First-principles data

rhombohedral Al2O3(11-20) slab (R-3, No. 148), 9.6 Å film | PBE0@PBE | computed band gap: 6.21 eV; vs experiment: bulk Al2O3 (α, R-3c): band gap 8.8 eV (300 K)
hexagonal TiSiC2 (P6_3mc, No. 186), C_Si[0], 32-atom cell | B3LYP | computed widest gap near the Fermi level: 2.138 eV | computed gap between filled and empty levels: 2.138 eV